First-principles data

r2SCAN predicts that cubic Cu3Au (Pm-3m) (L1₂ structure) has a net Bader charge of Cu on the site with 4 Au and 8 Cu nearest neighbors of 0.19 e and a QTAIM atomic charge of Au surrounded by 12 Cu of -0.56 e.
r2SCAN on r2SCAN+rVV10 geometries gives a surface Cu atom (bonded to O, and to O of the adsorbate; 0.6 Å below the adsorbate-free surface's top heavy atom) beside intact adsorbed EtOH on pristine Cu2O(111) (at a coverage of 0.81/nm²) (remark: another termination may be more stable; the surface is metastable, as it has a lower form; includes a rearrangement of the slab) a net Bader charge of the copper atom in the ground state of 0.56 e and a Cu Bader charge (core-hole state, incl. hole charge) of 1.14 e.
r2SCAN on r2SCAN+rVV10 geometries gives a surface Cu atom (bonded to H and 9 Cu, and to Si of the adsorbate; 0.1 Å above the adsorbate-free surface's top heavy atom; one of 2 alike) beside intact adsorbed (di-sec-butylamino)silane on uncovered (111) face of copper (at a coverage of 1.14/nm²) a net Bader charge of the copper atom in the ground state of -0.01 e, a Cu Bader charge (core-hole state, incl. hole charge) of 0.50 e and a range of initial-state Cu 2p3/2 core-level shifts among like atoms (max − min) of 0.09 eV.
r2SCAN gives Cu diffusion by exchange with a vacancy in cubic Mo3Al (Pm-3n) (on the Mo sublattice, in a pair with one Mo vacancy) a Bader charge on Cu at the saddle point of -0.72 e, a m_Cu at the TS of 0 μB, a transition-state relaxation volume of -2.6 Å3, a minimum Cu-Al distance at the transition state of 2.49 Å and a minimum Cu-Mo distance at the transition state of 2.51 Å.
r2SCAN gives the (Cu_Ga + B_Ga) complex in zinc-blende gallium arsenide (charge -2, atom: Cu with 4 As at 2.36 to 2.38 Å, part of the defect) a net Bader charge on Cu in the ground state of 0.19 e.
r2SCAN predicts that diffusion of interstitial Cu in orthorhombic titanium monosilicide (Pnma) (axes b < c < a) has a QTAIM charge of Cu in the ground-state configuration of -0.87 e, a Cu magnetic moment in the lowest-energy configuration of 0 μB, a ground-state relaxation volume of 14.8 Å3, a closest Cu-Ti contact in the lowest-energy structure of 2.30 Å and a closest Cu-Si contact in the lowest-energy structure of 2.32 Å.